ordered Cd0.5Zn0.5S0.5Se0.5 (P3m1), +0.75% isotropic strain within the (0001) plane
functional: r²SCAN
directional harmonic mean hole mass ⟨1/m_h*⟩⁻¹: 0.392 m_e
elastic strain energy: 0.735 meV per atom
average in-plane stress (tensile positive): 0.788 GPa